DFT results

(11-20) CaZnO2 surface (R-3m, #166), 6.4 Å film by PBEsol -> ionisation energy 4.18 eV
(100) MgZn2S2Se surface (I-4m2, #119), 4.0 Å film by PBE+D3(BJ) -> ionisation energy 5.95 eV